Calculated properties

Calculations on BaYCuSe3 [Cmcm] with r2SCAN yield a static dielectric constant of 14.8.
Calculations on AgTeO [P1] with r2SCAN yield a static dielectric constant of 14.0.
Calculations on MgCd2Zn2Te5 [Imm2] with PBEsol (remark: doubtful) yield a static dielectric constant of 10.9.
Calculations on VRhGe [F$\bar{4}$3m, no. 216] with PBEsol (remark: doubtful) yield a static dielectric constant of 44.9.
Calculations on Rb$_{2}$MgH$_{4}$ [I4/mmm, no. 139] (fixed Cs$_{2}$MgH$_{4}$ cell) with r2SCAN yield a static dielectric constant of 9.4.
Calculations on SnHfO$_{3}$ [R3m, no. 160] with r2SCAN yield a static dielectric constant of 21.7.
With r2SCAN+D3(BJ)-ATM, we obtain for NaLi2PBr6 [R-3] a static dielectric constant of 16.7.
Calculations on LuNbO$_{4}$ [F$\bar{4}$3m, no. 216] with PBEsol+D3(BJ)-ATM yield a static dielectric constant of 3.9. In the lab, LuNbO4 (C2/c) shows a static permittivity of 17.4 (ceramic, microwave frequency (GHz)).